DFT results

Crystal  Case  Theory  Distance between the Cu-Cu neighbours that the load stretches most (at 0% strain) [Å]  Radius of the largest void, to the nearest nucleus (at 0% strain) [Å]
Te solute occupying a host-atom site in the Σ5 (310)/[001] symmetric tilt GB of fcc Cu  GB area per Te atom 0.20 nm², pulled perpendicular to the GB at 0 K with Poisson contraction suppressed, GBs spaced 12 Å apart in a 40-site bicrystal of minimum transverse size 3.6 Å, strain referred to the length L_0 of the pure bicrystal  r²SCAN  2.57  2.0